{"formula": "BaCaZnAs2", "sg": "Cmc21", "xc": "HSE", "calculated E_g [eV]": 1.07}
{"formula": "(110)-oriented Heusler YCu2In surface", "sg": "Fm-3m", "case": "film 6.9 angstroms in thickness", "xc": "HSE", "calculated E_g [eV]": 0.00}
{"formula": "Nb2CN", "sg": "P3m1", "case": "(11-20) surface, 4.6 Å film", "xc": "HISS", "calculated E_g [eV]": 0.00}
{"formula": "SrCaRuCuO6", "sg": "R3", "xc": "optB88-vdW", "calculated E_g [eV]": 0.00}
{"formula": "BaSrPd2P2", "sg": "P-3m1", "case": "(11-20) surface, 4.1 Å film", "xc": "HSE", "calculated E_g [eV]": 0.00}
{"formula": "(100)-oriented BaYNO surface", "sg": "Pca21", "case": "film 3.6 angstroms in thickness", "xc": "HSE", "calculated E_g [eV]": 1.66}
{"formula": "(110)-oriented MgY5Sc4 surface", "sg": "P4/mmm", "case": "film 7.3 angstroms in thickness", "xc": "GGA-PBEsol", "calculated E_g [eV]": 0.00}
{"formula": "ordered BaTa0.5Nb0.5O3", "sg": "Fm-3m", "xc": "HSEsol", "calculated E_g [eV]": 0.00}